MgIn2Se4 (magnesium indium selenide) [I-42d, No. 122]
functional: PBE+D3(BJ)
softest optical mode frequency at q = 0 (negative if unstable): -30.85 1/cm

CaMgFeH6 [F-43m, No. 216]
functional: DFT (PBE)
softest optical mode frequency at q = 0 (negative if unstable): 175.3 1/cm

NaNdS2 [R-3m, No. 166], under biaxial strain of +1% in the (0001) plane
functional: PET-OMat-S+D3(BJ) (machine-learned potential)
softest optical mode frequency at q = 0 (negative if unstable): 119.9 1/cm

anti-CdCl2-type dicesium oxide, (0001)-plane biaxial strain: -2.25%, cell clamped out of plane
functional: r2SCAN meta-GGA
softest optical mode frequency at q = 0 (negative if unstable): 53.23 1/cm

half-Heusler MgCuBi [F-43m], +2.25% biaxial strain in the (110) plane
functional: PET-OMAD-S (machine-learned potential)
softest optical mode frequency at q = 0 (negative if unstable): 123.7 1/cm

HgCd2S2Se [Imm2]
functional: SevenNet-0+D3(BJ) (machine-learned potential)
softest optical mode frequency at q = 0 (negative if unstable): 21.73 1/cm

SbSBr (antimony sulfide bromide) [Pnma, No. 62], under biaxial strain of +2.25% in the (001) plane
functional: PBE+D3(BJ)
softest optical mode frequency at q = 0 (negative if unstable): 23.70 1/cm
average high-frequency dielectric constant: 8.532
long-wavelength index of refraction (isotropic average): 2.921

delta-AuSn [P63/mmc], +1% uniaxial strain along [11-20]
functional: PET-MAD-S 1.6 (machine-learned potential)
softest optical mode frequency at q = 0 (negative if unstable): 44.11 1/cm

Sr2OCl2 [Cmmm]
functional: SevenNet-0+D3(BJ) (machine-learned potential)
softest optical mode frequency at q = 0 (negative if unstable): -40.11 1/cm

α-elemental tin, under biaxial strain of +1.5% in the (001) plane
functional: GFN1-xTB (tight binding)
softest optical mode frequency at q = 0 (negative if unstable): 208.1 1/cm

CsGaOS [Pmm2, No. 25]
functional: MACE-MPA-0 (machine-learned potential)
softest optical mode frequency at q = 0 (negative if unstable): 28.41 1/cm

NbSe2, sheet
functional: DFT (PBE)
softest optical mode frequency at q = 0 (negative if unstable): 122.2 1/cm

LaSi2 [I4/mmm]
functional: PET-OMat-S (machine-learned potential)
softest optical mode frequency at q = 0 (negative if unstable): 167.1 1/cm

rhombohedral tetraaluminium tricarbide [R-3m, No. 166], under biaxial strain of +3% in the (0001) plane
functional: DFT (PBE)
softest optical mode frequency at q = 0 (negative if unstable): 170.4 1/cm

LiCu2Al2 [P4/nmm]
functional: SevenNet-l3i5 (machine-learned potential)
softest optical mode frequency at q = 0 (negative if unstable): 56.45 1/cm

hexagonal close-packed titanium, (0001)-plane biaxial strain: +1.5%, cell clamped out of plane
functional: GFN1-xTB (tight binding)
softest optical mode frequency at q = 0 (negative if unstable): 150.8 1/cm